Simulation summary

1. PdCr2Te4 in I41/amd, Pb substituting for Cr, 1 in 8: LDA (remark: doubtful: it includes the strain energy of another functional's geometry) substitution energy E_sub 0.07 eV
2. AgZn2GaO4 in I-42m, Co substituting for Ag, 1 in 4: SCAN+rVV10 (remark: doubtful: it includes the strain energy of another functional's geometry) substitution energy E_sub -0.57 eV
3. Tl₂HfCl₄Br₂ in C2/m: r²SCAN V/N 29.8 A^3/atom
4. Ba2BiTaO6 in C2/m, Rb substituting for Ba, 1 in 8: r²SCAN substitution energy E_sub 3.48 eV
5. LiZnCl₃ in Cmc2₁, 2D form, 1 layer: r2SCAN+D3(BJ) CBM effective mass 0.52 m₀
6. Hf₅Pd₃ in P4/mmm, (110) surface, 4.6 Å film: GGA-PBEsol work function Φ 3.97 eV
7. Nb₂Pt₃ in C2/m: HSE near-Fermi-level density of states (DOS, window half-width ≈ 0.4 eV) 0.475 states/eV per atom
8. FePd₄ in I4/m, (110) surface, 8.6 Å film: GGA-PBEsol average nearest-neighbor distance ⟨dNN⟩ 2.626 angstrom, slab thickness d between the centres of the outermost atoms 7.446 angstrom, minimum atomic pair distance r_min 2.603 angstrom